With PBEsol+D3, we obtain for Ga3AlN4 (P3m1, #156) a cell volume per atom of 11.1 A^3/atom.
With DFT (r2SCAN), we obtain for Zr3Ga2 (P4/mbm, #127) a computed band gap of 0.00 eV.
With HSEsol, we obtain for ideal beta-cristobalite GeO2 a computed smallest direct gap of 4.835 eV. Experiment gives GeO2 (rutile, P42/mnm) a band gap of 4.6 eV.
With DFT (PBEsol), we obtain for a 2D sheet of Ta2SiS2 a work function of 5.08 eV.
With WC, we obtain for GeSi5N8 (F-43m, #216) a computed band gap of 3.44 eV.
With PET-OMat-S (machine-learned potential), we obtain for α-GeTe (+0.75% biaxial strain in the (0001) plane) a strain energy per atom of 0.611 meV atom⁻¹ and an average in-plane stress (tensile positive) of 0.484 GPa.
With Stillinger-Weber (force field), we obtain for Hg3Zn5Se8 (Pm, #6) (+2% biaxial strain in the (001) plane) a cell volume per atom of 25.2 A^3/atom.
Calculations on In2GaAlO6 (Cm, #8) with DFT (PBEsol) yield a shortest bond length from In to its first coordination sphere of 1.991 Å and a d_max from In to its first coordination shell of 2.322 Å.
With WC, we obtain for Ni3Sn4 (C2/m, #12) (at 6 GPa) an electronic density of states near the Fermi level (within about 0.2 eV) of 0.403 states/eV per atom.
Calculations on NiAg11Sn3Sb (Pm, #6) (-2% biaxial strain in the (100) plane) with DFT (r2SCAN) yield a cell volume per atom of 18.3 A^3/atom.
Calculations on Fe2PtNi9 (P4/mmm, #123) (+1.5% biaxial strain in the (100) plane) with MACE-MPA-0 (machine-learned potential) yield a strain energy per atom of 4.017 meV atom⁻¹ and an average in-plane stress (tensile positive) of 3.602 GPa.
With Stillinger-Weber (force field), we obtain for ZnHgS2 (P-4m2, #115) (+1.5% uniaxial strain along [100]) (remark: without LO-TO splitting) a top zone-centre optical mode of 439 cm⁻¹.